Computed values

[harmonic transition-state theory on rev-vdW-DF2] Ru(c-CCHCHCHCHCH)* → Ru* + c-CCHCHCHCHCH* on Ru(10-15) (remark: this method missed its lab check on barriers; an adsorbate's ring lies on the surface, and has nearly left its metal; no saddle, and the path may rise further): log10(kf/s⁻¹) at 200 °C = 9.4, log10(kf/s⁻¹) at 300 °C = 9.9, log10(kf/s⁻¹) at 400 °C = 10.3
[harmonic transition-state theory on RPBE//rev-vdW-DF2] reaction Mo(cyclo[CCHCHCHCH])* → Mo* + cyclo[CCHCHCHCH]* on Si-terminated hexagonal MoSi2(10-11) (remark: DFT didn't follow the whole path): log10(kf/s⁻¹) at 200 °C = -6.6, log10(kf/s⁻¹) at 300 °C = -3.0, log10(kf/s⁻¹) at 400 °C = -0.5, base-10 logarithm of the per-site reverse rate constant in s⁻¹ at 300 °C and unit coverages = 11.7
[harmonic transition-state theory on rev-vdW-DF2] reaction Ir(cod)(Cp)* → Ir(cod)* + (Cp)* on Ir(111) precovered with 7.4 O per nm², 1.61 nm² cell, cod: 1,5-cyclooctadiene (remark: this method missed its lab check on clean surfaces' barriers; DFT didn't follow the whole path; may be too fast, as any rise to the separated fragments isn't counted): log10(kf/s⁻¹) at 200 °C = -5.5, log10(kf/s⁻¹) at 300 °C = -2.1, log10(kf/s⁻¹) at 400 °C = 0.3
[harmonic transition-state theory on r2SCAN+rVV10//rev-vdW-DF2] the reaction Hf(N(CH3)2)2(NH3)(Cp)* → Hf(N(CH3)2)2(NH2)(Cp)* + H* on Hf/N-terminated HfN(100) (remark: the same calculation in rev-vdW-DF2 missed its lab check on barriers; the barrier may be too low, as DFT didn't follow the whole path): log10(kf/s⁻¹) at 200 °C = 3.6, log10(kf/s⁻¹) at 300 °C = 5.3, log10(kf/s⁻¹) at 400 °C = 6.5, base-10 logarithm of the per-site reverse rate constant in s⁻¹ at 300 °C and unit coverages = -11.3
[harmonic transition-state theory on RPBE//rev-vdW-DF2] Al(C2H5)2(Cp)(ads) → Al(C2H5)(Cp)(ads) + C2H5(ads) on IrAl(110) with Al/Ir termination (remark: an adsorbate's ring lies on the surface, and has nearly left its metal): log10(kf/s⁻¹) at 200 °C = 9.5, log10(kf/s⁻¹) at 300 °C = 10.2, log10(kf/s⁻¹) at 400 °C = 10.7, base-10 logarithm of the per-site reverse rate constant in s⁻¹ at 300 °C and unit coverages = 4.7
[harmonic transition-state theory on rev-vdW-DF2] reaction Rh(CH2CHCHCH2)(Cp)* → Rh(Cp)* + CH2CHCHCH2* on Rh(211) precovered with 7.3 CO per nm², slab cell with a surface area of 1.78 nm² (remark: this method missed its lab check on clean surfaces' barriers; the saddle has no imaginary mode on a rigid slab; a lower path may have been missed; may be too fast, as any rise to the separated fragments isn't counted): log10(kf/s⁻¹) at 200 °C = 10.5, log10(kf/s⁻¹) at 300 °C = 10.8, log10(kf/s⁻¹) at 400 °C = 11.0, log10 of the reactive uptake coefficient at 300 °C, excluding site blocking by the layer = 0.0
[harmonic transition-state theory on rev-vdW-DF2] CH3NH(a) → CH3(a) + NH(a) on the platinum (111) surface (remark: this method missed its lab check on barriers): log10(kf/s⁻¹) at 200 °C = -4.7, log10(kf/s⁻¹) at 300 °C = -1.6, log10(kf/s⁻¹) at 400 °C = 0.7, base-10 logarithm of the per-site reverse rate constant in s⁻¹ at 300 °C and unit coverages = -5.1
[harmonic transition-state theory on rev-vdW-DF2] the reaction MoOF4* → MoOF3* + F* on Mo(110) precovered with 10.7 O per nm², 1.12 nm² cell (remark: this method missed its lab check on clean surfaces' barriers; the layer rearranges into a higher form than its reference, and a lower one may exist; an adsorbed state may be short-lived; the layer has a lower arrangement that the search missed): log10(kf/s⁻¹) at 200 °C = 9.8, log10(kf/s⁻¹) at 300 °C = 10.5, log10(kf/s⁻¹) at 400 °C = 11.0
[harmonic transition-state theory on rev-vdW-DF2] the reaction Ni(CH3CH(CH3)NCHCHNC(CH3)CH3)* → Ni* + CH3CH(CH3)NCHCHNC(CH3)CH3* on Ni/Si-terminated NiSi(010) (axes b < a < c) (remark: this method missed its lab check on barriers; only an estimate, as no saddle converged): log10(kf/s⁻¹) at 200 °C = 1.8, log10(kf/s⁻¹) at 300 °C = 3.8, log10(kf/s⁻¹) at 400 °C = 5.2, base-10 logarithm of the per-site reverse rate constant in s⁻¹ at 300 °C and unit coverages = 2.5
[harmonic transition-state theory on RPBE//rev-vdW-DF2] reaction Ti(N(CH3)2)2Cl2* + H* → Ti(N(CH3)2)Cl2* + HN(CH3)2* on Si-terminated C49-TiSi2(021) (axes a < c < b): log10 of the forward rate coefficient in s⁻¹ per surface site at 200 °C, for unit coverages of the reactants = -7.0, log10 of the forward rate coefficient in s⁻¹ per surface site at 300 °C, for unit coverages of the reactants = -3.4, log10 of the forward rate coefficient in s⁻¹ per surface site at 400 °C, for unit coverages of the reactants = -0.9, base-10 logarithm of the per-site reverse rate constant in s⁻¹ at 300 °C and unit coverages = -7.4
[harmonic transition-state theory on optB88-vdW//rev-vdW-DF2] hydrogen loss from adsorbed cyclo[CH2CHCHCH2CHCHCHCH] forming cyclo[CCH2CHCHCHCHCH2CH]* and H* on Al/Cu-terminated θ-CuAl2(101) (remark: the same calculation in rev-vdW-DF2 missed its lab check on barriers; the surface itself rearranges): log10(kf/s⁻¹) at 200 °C = 2.1, log10(kf/s⁻¹) at 300 °C = 4.0, log10(kf/s⁻¹) at 400 °C = 5.3, base-10 logarithm of the per-site reverse rate constant in s⁻¹ at 300 °C and unit coverages = 3.0
[harmonic transition-state theory on r2SCAN+rVV10//rev-vdW-DF2] reaction COOH* → CO2* + H* on Al-terminated D023-ZrAl3(110) (remark: the same calculation in rev-vdW-DF2 missed its lab check on barriers): log10(kf/s⁻¹) at 200 °C = 0.5, log10(kf/s⁻¹) at 300 °C = 2.7, log10(kf/s⁻¹) at 400 °C = 4.2, base-10 logarithm of the per-site reverse rate constant in s⁻¹ at 300 °C and unit coverages = 1.1
[harmonic transition-state theory on r2SCAN+rVV10//rev-vdW-DF2] AlClF2* → AlClF* + F* on Al/Ru-terminated RuAl(110) (remark: the same calculation in rev-vdW-DF2 missed its lab check on barriers; the slab's lower magnetic state isn't used): log10(kf/s⁻¹) at 200 °C = 7.2, log10(kf/s⁻¹) at 300 °C = 8.5, log10(kf/s⁻¹) at 400 °C = 9.4, base-10 logarithm of the per-site reverse rate constant in s⁻¹ at 300 °C and unit coverages = 13.1, log10 of the reactive sticking probability at 300 °C = 0.0
[harmonic transition-state theory on r2SCAN+rVV10//rev-vdW-DF2] the reaction CH3CHNCH3* → CH3CNCH3* + H* on Al-terminated NiAl(100) (remark: the same calculation in rev-vdW-DF2 missed its lab check on barriers): log10(kf/s⁻¹) at 200 °C = 8.8, log10(kf/s⁻¹) at 300 °C = 9.6, log10(kf/s⁻¹) at 400 °C = 10.2, base-10 logarithm of the per-site reverse rate constant in s⁻¹ at 300 °C and unit coverages = 7.2, log10 of the reactive sticking probability at 300 °C = 0.0
[harmonic transition-state theory on rev-vdW-DF2] C–SiCl3 bond scission in cyclo[C(CH3)(SiCl3)CHCHCHCH]* giving (MeCp)* + SiCl3* on Si-terminated HfSi(210) (lattice axes b < c < a) (remark: this method missed its lab check on barriers): log10(kf/s⁻¹) at 200 °C = 4.5, log10(kf/s⁻¹) at 300 °C = 6.1, log10(kf/s⁻¹) at 400 °C = 7.2, base-10 logarithm of the per-site reverse rate constant in s⁻¹ at 300 °C and unit coverages = -14.5, log10 of the reactive sticking probability at 300 °C = -2.2
[harmonic transition-state theory on RPBE//rev-vdW-DF2] SiHCl3* → SiHCl2* + Cl* on Ru/Si-terminated RuSi(110) (CsCl-type) with 12.3 O per nm² already adsorbed, slab cell with a surface area of 0.97 nm² (remark: the surface itself rearranges; the layer rearranges into a lower form than its reference; the layer has a lower arrangement that the search missed; the barrier may be too high, as the path starts above the reactants' lowest state; counts from the reactant's rearranged layer; the top may be too high, as its layer is in a higher form than the reactant's; the search may have missed a lower arrangement of the layer; may include a further rebuilding of the surface; the reactant is unbound in this method, so this means little): log10(kf/s⁻¹) at 200 °C = -27.5, log10(kf/s⁻¹) at 300 °C = -20.6, log10(kf/s⁻¹) at 400 °C = -15.8